Compound	Space group	Case	Method	Result
Sb4B3N3	P321	-	HSE06	calculated bandgap 0.08 eV
Sr4Th3Sn2As8	P-3m1	-	HSEsol	ρ_calc 6.53 g/cm³; energy above the lowest-energy combination of other phases 12 meV/atom
PKU-5 (Al4B6O15)	-	-	r²SCAN's bands and phonons, by Fröhlich's formula	Fröhlich polaron coupling constant for the carrier type with stronger coupling, using phonons from r2SCAN 5.3
Sr₃In₂O₅Cl₂	P4₂/mnm	-	r²SCAN+rVV10	net magnetization 0.00 μ_B/atom
Mg₂Ga₄O₂S₅Cl₂	P3̄m1	-	HSE06	calculated min. direct gap 1.70 eV
rhombohedral perovskite LaAlO₃	-	-	DD-r²SCANH with spin-orbit coupling	Eg^dir − Eg (DD-r2SCANH) 0.02 eV
GdLuSiO₅	P2₁/c	-	PBEsol, at the excited state's structure	depth of the Ce³⁺ 5d level below the conduction band minimum 0.67 eV
ordered Ba₀.₇₅Sr₀.₂₅Ag₂SiS₄	P222	-	r²SCAN+rVV10	ρ_calc 4.61 g/cm³; energy above the lowest-energy combination of other phases 0 meV/atom; crystal binding energy relative to isolated atoms 4.25 eV per atom
ZrMo₃N₃	P4mm	-	r2SCAN	formation energy -0.75 eV per atom
ZrMnZn₄	F4̄3m	(1 1 1) facet	r2SCAN	surface energy σ 1.22 J/m²
Ti₂CuAu₃In₂	P4̄m2	(1 1 2) facet	RPBE	Ead of H using RPBE -0.21 eV
In2SeS	R3m	-	HSE06	calculated bandgap 1.37 eV
BaCaH4	P-1	-	r2SCAN	bulk modulus B 30 GPa
RbCr₃O₅	C2/m	-	r2SCAN	bulk modulus B 124 GPa
Co₂GaGe₂	P3̄m1	-	r2SCAN	net magnetization 0.00 μ_B/atom
Ba₂SrSiO₅	I4/mcm	-	HSE06	volume per atom 16.1 Å3/atom